PBEsol on rescaled r2SCAN geometries predicts that cleavage on the (110) plane of TaN [Fm-3m] (cut between atomic planes 1.55 Å apart, with Ta and N outermost on both sides) (remark: not checked against measurements; may be of another magnetic state; in r2SCAN the structure is unstable, or nearly so, even before it's strained) has a maximum traction under rigid separation (estimated at the r2SCAN peak-traction opening) of 40.5 GPa.